Computed values

DFT (LDA) predicts that a sheet of MoTe2 (two layers, turned 180°, Te over Mo) has a calculated smallest direct gap of 1.184 eV.
DFT-PBEsol gives Co1 Fe1 Pt1 (space group I4mm) a formation energy of -0.05 eV per atom.
DFT-PBE gives Cu2 Mg1 Si1 (space group P6₃/mmc) a density of states within about 0.4 eV of the Fermi level of 0.201 states/eV per atom.
rev-vdW-DF2 predicts that S2 Se2 Ta1 W1 (space group P3m1) (m/n superlattice, m = 4, n = 4) has a density of 8.145 g/cm³, a mean distance to the nearest neighbour of 2.511 Å, a lattice constant a of 3.307 Å, a lattice constant c of 25.27 Å, a mean distance from S to its 3 nearest neighbours of 2.460 Å and a mean distance from Se to its 3 nearest neighbours of 2.562 Å.
GFN1-xTB (tight binding) gives ordered Ga₀.₅Al₀.₂₅In₀.₂₅P (space group P-42m) (m/n superlattice, m = 1, n = 1) a volume of 22.9 Å³ per atom.
RPBE+D3 predicts that a 2D form of Bi2 S1 Te2 has an electron affinity of 4.34 eV.
DFT-PBE gives ordered Mg₀.₂₅Zn₀.₂₅Cd₀.₅O (space group Pm) (m/n superlattice, m = 2, n = 2) an electron effective mass of 0.13 electron masses.
DFT (LDA) gives a sheet of Sb2SeTe2 (two layers, turned 180°, Se over a deeper Te) (remark: doubtful) an electron affinity of 4.08 eV.
DFT-PBEsol predicts that C1 Hf1 N1 Zr1 (space group P4/mmm) has a volume of 12.0 Å³ per atom.
DFT-PBE predicts that Cd2 Se2 Te1 Zn1 (space group Imm2) has a volume of 29.7 Å³ per atom.
DFT-PBE gives IrCoSi2 (space group Pmc21) a density of states within about 0.4 eV of the Fermi level of 0.423 states/eV per atom.
DFT-PBE gives Cl3 Cs1 In1 (space group Fm-3m) an electron effective mass of 0.35 electron masses.
DFT (LDA) gives a 2D form of Nb1 O1 S1 (double layer, interlayer rotation 180°, O at the S top site) a density of states within about 0.2 eV of the Fermi level of 1.185 states/eV per atom.
MACE-MPA-0 (machine-learned potential) gives ordered Ga₁.₅Al₀.₅NP (space group Cm) a formation energy of -0.39 eV per atom.
When S2 W1 (P63/mmc) is measured, the bulk modulus is 61 GPa. DFT (LDA) gives S2 W1 (space group P6₃/mmc) a bulk modulus of 64 GPa.
DFT-PBEsol predicts that ordered CsI₀.₅Br₀.₅ (space group Pmma) (m/n superlattice, m = 4, n = 4) has a volume of 42.3 Å³ per atom.